First-principles data

## orthorhombic Ta-W-Fe compound Ta₄W₃Fe in Pmmm
r²SCAN results
C44: 119 GPa
C55: 85.2 GPa
C66: 87.1 GPa

## tetragonal Ti₂IrPtCu₂Al₂ in P4̄m2
r²SCAN results
C11: 293 GPa
C12: 96.3 GPa
C13: 174 GPa
C33: 214 GPa
C44: 91.7 GPa
C66: 19.4 GPa

## monoclinic Zr-Rh-Ga compound Zr₂Rh₂Ga₃ in C2/m
r²SCAN results
C46: -6.0 GPa

## monoclinic AsSF in P2₁/m
r2SCAN+rVV10 results
C46: -3.1 GPa

## tetragonal calcium iridium aluminum silicide Ca₂Ir₃AlSi₄ in P4̄m2
r²SCAN results
C11: 172 GPa
C12: 113 GPa
C13: 124 GPa
C33: 224 GPa
C44: 59.5 GPa
C66: 36.3 GPa

## cubic silver cobalt sulfide AgCo₂S₄ in Fd3̄m
r²SCAN results
C11: 150 GPa
C12: 92.2 GPa
C44: 31.1 GPa

## tetragonal Nb-Rh-In compound Nb₂Rh₃In in P4/mmm
r²SCAN results
C11: 315 GPa
C12: 143 GPa
C13: 165 GPa
C33: 307 GPa
C44: 100 GPa
C66: 52.8 GPa

## CaCoTe2O8 in Cmmm
r2SCAN+U results
C11: 365 GPa
C12: 33.1 GPa
C13: 126 GPa
C22: 167 GPa
C23: 67.8 GPa
C33: 352 GPa

## orthorhombic lithium hexafluorogallate in Pna2₁
r²SCAN results
C11: 91.0 GPa
C12: 41.5 GPa
C13: 33.7 GPa
C22: 116 GPa
C23: 45.8 GPa
C33: 135 GPa

## rhombohedral MgV(CO₃)₂ in R3̄
r2SCAN+U results
C15: -7.7 GPa

## ZrTiGe2Te2 in P4mm
r2SCAN+rVV10 results
C11: 181 GPa
C12: 47.8 GPa
C13: 32.1 GPa
C33: 32.3 GPa
C44: 36.0 GPa
C66: 84.4 GPa

## SrSn2P2 in R-3m
r2SCAN+rVV10 results
C11: 115 GPa
C12: 31.1 GPa
C13: 29.2 GPa
C33: 67.3 GPa
C44: 50.9 GPa
C14: -21.9 GPa

## rhombohedral rubidium hexafluoroantimonate in R3̄
r²SCAN results
C15: -0.4 GPa

## ZrOSCl6 in P21/c
r2SCAN+rVV10 results
remark: elastically unstable
C44: 2.3 GPa
C55: 5.7 GPa
C66: -2.1 GPa
C15: -0.6 GPa
C25: 0.0 GPa
C35: 2.5 GPa

## monoclinic Pb₂(C₂O₄)Cl₂ in C2/m
r²SCAN results
C44: 17.6 GPa
C55: 20.1 GPa
C66: 15.2 GPa
C15: -0.2 GPa
C25: 2.2 GPa
C35: 1.0 GPa

## orthorhombic Ag-Zn compound AgZn₃ in Pmm2
r²SCAN results
C11: 153 GPa
C12: 71.3 GPa
C13: 69.4 GPa
C22: 182 GPa
C23: 76.6 GPa
C33: 147 GPa

## orthorhombic Pr-Ni-Sn compound Pr₂Ni₂Sn in Immm
r²SCAN results
C11: 125 GPa
C12: 68.4 GPa
C13: 83.4 GPa
C22: 109 GPa
C23: 55.5 GPa
C33: 105 GPa

## triclinic lanthanum iron gallium oxide La₄FeGa₃O₁₂ in P1̄
r2SCAN+U results
C24: 15.0 GPa
C25: -6.4 GPa
C26: 21.3 GPa
C34: -16.3 GPa
C35: 25.8 GPa
C36: -22.6 GPa

## orthorhombic Ba-In-Sn compound BaInSn₄ in Immm
r²SCAN results
C44: 21.9 GPa
C55: 21.7 GPa
C66: 23.4 GPa

## tetragonal yttrium palladium silver germanide Y₂Pd₃AgGe₄ in P4̄m2
r²SCAN results
C11: 150 GPa
C12: 86.5 GPa
C13: 111 GPa
C33: 147 GPa
C44: 31.4 GPa
C66: 33.1 GPa

## monoclinic barium iron nitride BaFeN₂ in C2/c
r²SCAN results
C44: 11.8 GPa
C55: 40.7 GPa
C66: 22.9 GPa
C15: 16.6 GPa
C25: 3.9 GPa
C35: -34.0 GPa

## CaAg in Pnma
r²SCAN results
C44: 22.1 GPa
C55: 14.5 GPa
C66: 23.9 GPa

## monoclinic C₈H₄N₂O₂ in P2₁/c
r2SCAN+rVV10 results
C11: 42.3 GPa
C12: 12.0 GPa
C13: 18.2 GPa
C22: 20.1 GPa
C23: 6.3 GPa
C33: 32.4 GPa

## triclinic La-Ru-Pd compound La₃RuPd in P1̄
r²SCAN results
C11: 48.1 GPa
C12: 32.4 GPa
C13: 33.8 GPa
C22: 65.8 GPa
C23: 33.1 GPa
C33: 92.8 GPa